First-principles data

Ni6ZnIn (P-6m2), nonmagnetic calculation by WC (remark: doubtful: it includes the strain energy of another functional's geometry) -> total energy minus that of the run with ferromagnetic starting moments 5.80 meV per Ni atom
Fe2AgAl3 (P4/mmm) by PBEsol+SOC -> electronic DOS in a window of about ±0.2 eV centered on the Fermi energy 0.774 states/eV per atom, highest spin magnetic moment among all atomic sites 0.412 Bohr magnetons, magnitude of the largest atomic orbital magnetic moment 0.023 Bohr magnetons